Calculated properties

Pca2_1 Hf0.5Zr0.5O2 (001) slab in vacuum (2 cation layers), [001] polar axis, Hf and Zr on alternating atomic planes, coverage per 26 Å² of 1 OH⁻ (positive face) and 1 H⁺ (negative face) / r²SCAN+rVV10 (remark: not checked against measurements; it may have no barrier to the lower form; only metastable) / average M–O_2c bond length on the negative polar face 1.98 Å / Bader charge averaged over O atoms bound to 2 cations on the face with negative polarization charge -1.23 e / average M–O_3c bond length on the negative polar face 2.14 Å / Bader charge averaged over O atoms bound to 3 cations on the face with negative polarization charge -1.33 e / average M–O_4c bond length on the negative polar face 2.15 Å / Bader charge averaged over O atoms bound to 4 cations on the face with negative polarization charge -1.33 e
Pca2_1 ZrO2 (010) slab in vacuum (6 cation layers), polar axis along [001], (1×2) surface cell, no adsorbates / r²SCAN+rVV10 (remark: not checked against measurements) / ⟨d_M–O⟩ for μ_2-O at the lower-E_vac surface 1.99 Å / avg. O Bader charge (bound to 2 cations, lower-E_vac face) -1.23 e / ⟨d_M–O⟩ for μ_4-O at the lower-E_vac surface 2.24 Å / avg. O Bader charge (bound to 4 cations, lower-E_vac face) -1.38 e
a free-standing (110) film of 5 cation layers cut from monoclinic (P21/c) HfO2, bare / r²SCAN+rVV10 (remark: not checked against measurements) / ⟨d_M–O⟩ for μ_2-O at the lower-E_vac surface 1.98 Å / avg. O Bader charge (bound to 2 cations, lower-E_vac face) -1.24 e / ⟨d_M–O⟩ for μ_3-O at the lower-E_vac surface 2.10 Å / avg. O Bader charge (bound to 3 cations, lower-E_vac face) -1.31 e